Task: estimate the r2SCAN on r2SCAN+rVV10 geometries result for intact adsorbed Zr(NEtMe)4 on clean cubic TaN(100) in a distorted geometry (surface coverage 0.65 nm⁻²) (remark: the thin slab distorts; the surface is metastable, as it has a lower form).
Answer: work function after adsorption 2.42 eV

Task: estimate the ωB97M-V//ωB97X-D3(BJ) result for the gas-phase protolysis SiH(N(CH3)2)3 + PH3 → CH3N(CH3)SiH(PH2)N(CH3)CH3 + HN(CH3)2 (remark: this method missed its lab check on activation energies).
Answer: enthalpy of activation at 298 K (singlet pathway, from separated reactants) 138.2 kJ/mol

Q: What does HSE06 give for a complex of Ti incorporated on the Si sublattice and P incorporated on the Si sublattice in beta-Si₃N₄ (lowest-energy configuration for each charge state) (remark: the supercell may bias an open shell's anisotropy; not checked against measurements)?
A: The formation energy change ΔE_form at the VBM for defect charge -2 and a -1.5% hydrostatic change in cell volume is 266 meV, the formation energy change ΔE_form at the VBM for defect charge -2 and a +1.5% hydrostatic change in cell volume is -281 meV, the formation enthalpy change of the defect in charge state -2 with -2% equibiaxial strain in the (001) plane, Fermi energy at the valence-band edge is 592 meV, the formation enthalpy change of the defect in charge state -2 with +2% equibiaxial strain in the (001) plane, Fermi energy at the valence-band edge is -791 meV, the E_form(ε = -1%) − E_form(ε = 0), uniaxial σ ∥ [100], q = -2, E_F = E_V, lowest-energy orientation is 46 meV and the E_form(ε = +1%) − E_form(ε = 0), uniaxial σ ∥ [100], q = -2, E_F = E_V, lowest-energy orientation is -206 meV.

Q: What does r2SCAN+rVV10 on rescaled r2SCAN geometries give for B trapped at a vacancy of Al in Mo3Al (Pm-3n) (B next to 12 Mo, including the vacancy's formation, B taken from B2H6 with release of H2, removed Al referred to the pure element) (remark: not checked against measurements)?
A: The dissolution energy neglecting zero-point vibrations is 1.86 eV and the ΔE_sol (with r2SCAN ZPE correction) is 1.46 eV.

Q: What does r2SCAN+rVV10 give for P42/nmc-phase ZrO₂ whose cation sites are 3.12% Sc and whose anion sites are 1.56% H (zero stress, one Zr₃₁ScO₆₃H special quasirandom structure (SQS)) (remark: this method missed its lab check)?
A: The mean static relative permittivity at constant strain is 47.2, the smallest principal component of the clamped static dielectric tensor is 18.5, the intermediate principal static dielectric constant (strain-clamped) is 60.6 and the highest principal static relative permittivity at constant strain is 62.4.

Q: What does HSE06 give for Ga on Al's site next to Mg on Al's site in α-Al2O3 (R-3c) (charge +1, spin 1, about C1 symmetry, nucleus: O with 3 Al at 1.83 to 1.92 Å and 1 Mg at 1.96 Å, 4.24 Å from the atom with the most spin)?
A: The principal component of A(¹⁷O) with the smallest absolute value is 2.17 MHz, the intermediate-magnitude principal value of the ¹⁷O hyperfine tensor is 2.26 MHz, the ¹⁷O HFC principal value A_ii (greatest in magnitude) is -20.7 MHz and the core-polarization contribution to the ¹⁷O isotropic hyperfine coupling constant is 6.21 MHz.

Q: What does HSE06 ΔSCF on r2SCAN+rVV10 geometries give for a surface O atom (bonded to H and 3 La, and to Mo of the adsorbate; donating an H bond to Cl; 0.1 Å below the adsorbate-free surface's top heavy atom) beside intact adsorbed MoO2Cl2 on hydroxylated hexagonal La₂O₃(0001) with a surface OH concentration of 10.0 × 10¹⁴ cm⁻² (surface coverage 0.83 nm⁻²) (remark: its lab check passed, but had no case like this; one of several forms of this termination; the surface is metastable, as it has a lower form; partly dissociated, with a bond stretched by over 18%; the substrate's O line converged slowly; a bond of the surface opens; a little less sure, as it converged slowly)?
A: The O 1s binding energy shift relative to the substrate peak is 2.53 eV.

Q: What does rev-vdW-DF2//r2SCAN+rVV10 give for GaMe3 adsorbed on hydroxylated tetragonal SrTiO3(001), SrO-ended, with 3.3 OH that bridge two Sr and 3.3 lattice OH per nm² (non-dissociative adsorption, θ = 0.83 nm⁻²) (remark: not checked against measurements; the real surface's reconstruction is left out; the surface is metastable, as it has a lower form; a bond of the surface opens)?
A: The energy of adsorption, negative when adsorption is favorable is -1.46 eV.

Q: What does r2SCAN give for Mn at a Ni site of the [001] Σ5 (310) symmetric tilt grain boundary in C1 (CaF2-type) NiSi₂ (1 solute atom per 0.92 nm²) (remark: not checked against measurements; the fracture surfaces are metastable; the cut leaves faces that lie above the crystal's plain ones)?
A: The Rice-Wang embrittlement energy per solute atom, signed negative for embrittlers and positive for cohesion enhancers, solute at its lowest-energy site on either fracture surface is -0.02 eV, the W_sep(segregated) − W_sep(clean), solute at the lowest-energy site on either fracture surface is 0.00 J m-2 and the free-surface segregation energy ΔE_seg^FS in NiSi₂, relative to the solute on a substitutional bulk site, for the most stable site on either fracture surface (negative = segregation favored) is 0.57 eV.

Task: estimate the BEEF-vdW on rescaled rev-vdW-DF2 geometries result for the atomic H adsorbate on the Ti₅Si₃ (0001) facet terminated by both Si and Ti (H at its most stable site, 2.1 atoms/nm²) (remark: the same calculation in rev-vdW-DF2 missed its lab check on pure metals).
Answer: reaction energy for 1/2 H₂(g) → H(ads) (negative means exothermic) -1.20 eV

Q: What does r2SCAN+rVV10 give for the reaction Si-N + HCl → Si-Cl + H-N of one molecule with one Si-N bond in hydrogenated amorphous silicon carbonitride (a-SiCN:H, 21 at.% H, Si₄₆N₃₂C₂₆H₂₈ cell) (at one 1.79 Å bond picked for a low product, with the attacked Si bonded to 1 H and 3 N, and the leaving N to 3 Si at angles of 89° and 120° to the bond, at the transition state) (remark: the glass is a bond-switching model; the highest of 2 saddles)?
A: The QTAIM charge of the attacked Si center is 2.95 e, the q_Bader(leaving N) is -2.16 e, the partial charge (Bader) on the molecule's Cl is -0.63 e and the Bader charge on the transferred H atom is 0.43 e.

Q: What does ωB97M-V/SMD//B3LYP-D4 give for the aqueous Ti(OH)₃-OTi(OH)₃ + HF₂⁻ reaction (Ti–O cleavage, TiO₂ cluster model) (no additional explicit H2O molecules, 1 mol/L etchant, path in which the incoming group first binds to the metal) (remark: this method missed its lab check; includes the metal's uptake of water; the metal may hold too few waters; with so few waters the separated reactants lie too high, so the etchant seems too reactive; forms with a further bridge, which can be much lower, were left out)?
A: The electronic energy of the pre-reaction complex with respect to the separated reactants is -67.7 kJ/mol, the electronic energy of the first transition state (Ti–F bond formation with hydrogen transfer) with respect to the isolated reactants is -52.1 kJ/mol, the electronic energy of the 1st intermediate (target bond intact, non-water ligand added to the metal) minus the sum of the electronic energies of the isolated reactants is -99.6 kJ/mol, the relative electronic energy of TS2 (Ti–F bond forming, separated reactants = 0) is -78.6 kJ/mol, the ΔE_elec (separated reactants → Int2, bond intact, new metal-bound group other than H2O) is -136.3 kJ/mol and the electronic energy change from the separated reactants to transition state 3 (Ti-O bond dissociation) is -99.8 kJ/mol.

Q: What does LAK ΔSCF on r2SCAN geometries give for a Zn atom (neighbours O at 1.85, 1.90 and 1.95 Å; nearest metal Ga at 2.85 Å; 2.48 Å from the defect) at an O vacancy (charge +2; the missing O was bonded to 2 Ga and 1 Zn; nearest metals Ga at 1.9 Å, Ga at 2.1 Å, Zn at 2.5 Å, Ga at 3.4 Å and Ga at 3.5 Å) in amorphous Ga-Zn-O with Ga:Zn = 2:1 (remark: not checked against measurements; a learned potential made the glass; without the cell's charged background, about 0.2 eV higher per unit of positive charge)?
A: The zinc 2p core-level binding energy minus its mean value in the film without defects is 0.79 eV.

Task: estimate the HSE06 result for a complex of C incorporated on the B sublattice and C incorporated on the B sublattice in B1 N1 (F4̄3m) (charge +1, spin 1/2, about Cs symmetry, nucleus: C with 4 N at 1.42 to 1.52 Å, part of the defect, 2.85 Å from the atom with the most spin).
Answer: smallest-magnitude principal component of the carbon-13 HFC tensor -6.70 MHz, intermediate-magnitude principal value of the ¹³C hyperfine tensor -7.75 MHz, ¹³C hyperfine tensor eigenvalue with the largest absolute value -9.92 MHz and core-polarization contribution to the ¹³C isotropic hyperfine coupling constant -0.07 MHz

Task: estimate the r2SCAN with HSE06 band edges result for Cr incorporated on the Zn sublattice in magnesium zinc selenide MgZn₃Se₄ (P4̄3m) (ordered alloy, chemical potentials referenced to the elemental phases) (remark: not checked against measurements).
Answer: formation energy ΔE_f with the Fermi level at the center of the bandgap 1.05 eV and equilibrium charge state for a mid-gap Fermi level 0.00 e

Q: What does DD-PBE0 on r2SCAN geometries give for an extra Zn atom in amorphous HfO2 (charge +2, mean over cells) (remark: not checked against measurements; a learned potential made the glass)?
A: The effective migration barrier over 10 Å, measured from the lowest site is 2.64 eV.

Task: estimate the r2SCAN+rVV10 result for one Sr adatom on free-standing monolayer 1H-MoS₂ with a 21.8° pentagon-heptagon tilt boundary containing S-S bonds (where the adatom comes to rest).
Answer: QTAIM charge of Sr 1.58 e and minimum Sr–S distance 2.79 Å

Task: estimate the r2SCAN result for a Ga atom (bonded to 5 O; 3.64 Å from the defect) at interstitial H (charge -1; as H on metal; nearest metals Ga at 1.5 Å, Ga at 2.6 Å, Ga at 2.9 Å, In at 2.9 Å and Ga at 3.0 Å) in amorphous In-Ga-O with In:Ga = 1:1 (remark: not checked against measurements; a learned potential made the glass; usually not the lowest form at this charge; includes a lasting rearrangement of the glass; without the cell's charged background, about 0.2 eV higher per unit of positive charge; with the core hole its sign may differ).
Answer: initial-state ΔBE(Ga 1s) vs. the Ga mean in the defect-free film -0.19 eV and Ga 1s binding energy shift without final-state effects, relative to the same atom in the absence of the defect -0.08 eV

Q: What does r2SCAN give for Ca/Ti co-doped zinc-blende Al₀.₆₇Sc₀.₃₃N (2.08% Ca and 2.08% Ti, as fractions of cation sites) (zero stress, one Al₃₀Sc₁₆TiCaN₄₈ special quasirandom structure (SQS)) (remark: not checked against measurements)?
A: The unit-cell edge length a is 4.560 Å.

Q: What does r2SCAN give for an O atom (bonded to 1 Ga and 3 Zn; 3.68 Å from the defect) at an O vacancy (charge +2; the missing O was bonded to 1 In, 2 Ga and 1 Zn; nearest metals In at 2.2 Å, Ga at 2.3 Å, Ga at 2.3 Å, Zn at 2.4 Å and Ga at 3.2 Å) in amorphous In-Ga-Zn oxide (In:Ga:Zn = 1:2:1) (remark: not checked against measurements; a learned potential made the glass; includes a lasting rearrangement of the glass; without the cell's charged background, about 0.2 eV higher per unit of positive charge; with the core hole its sign may differ)?
A: The initial-state ΔBE(O 1s) vs. the O mean in the defect-free film is 0.18 eV and the O 1s binding energy shift without final-state effects, relative to the same atom in the absence of the defect is -0.27 eV.

Task: estimate the r2SCAN with a full core hole result for an O atom (of a hydroxyl; neighbours Ga at 1.89 Å (which has 4 O), In at 2.22 Å (6 O); H at 0.966 Å; 0.97 Å from the defect) at interstitial H (charge +1; as a hydroxyl; nearest metals Ga at 2.5 Å, In at 2.7 Å, In at 3.0 Å, In at 3.3 Å and Zn at 3.5 Å) in amorphous In-Ga-Zn oxide (In:Ga:Zn = 2:1:1) (1 eV broadening, energy scale calibrated to ZnO's measured peak) (remark: not checked against measurements; a learned potential made the glass).
Answer: O K-edge σ_abs at peak 1 of 2 1.91 Mb and O K-edge XANES peak height (absolute cross section, 2nd of 2 peaks) 0.73 Mb

Task: estimate the B2GP-PLYP-D3(BJ)//ωB97X-D3(BJ) result for the gas-phase ion-pair formation e⁻ + SiBr(NMe2) → SiBr⁻ + NMe2⁺ (rearranged) + e⁻ (remark: not checked against measurements).
Answer: thermodynamic threshold (T = 0 K) 8.45 eV

Q: What does LAK on r2SCAN geometries give for a Zn atom (bonded to 4 O; 3.50 Å from the defect) at an O vacancy (charge +2; the missing O was bonded to 4 Zn; nearest metals Zn at 2.1 Å, Zn at 2.6 Å, Zn at 2.8 Å, Zn at 2.9 Å and Ga at 3.5 Å) in In-Ga-Zn oxide (amorphous, 1:3:6 metal atomic ratio) (remark: such values missed their lab check; a learned potential made the glass; the sign means little, as η is near 1)?
A: The ⁶⁷Zn C_Q is -13.8 MHz.

Q: What does binary-encounter-Bethe (BEB) theory on Hartree-Fock orbitals with an ωB97M-V threshold give for gaseous SiCl3(OPh) (name: trichloro(phenoxy)silane) (remark: this method missed its lab check)?
A: The σ_max (total electron-impact ionization) is 23.9 Å².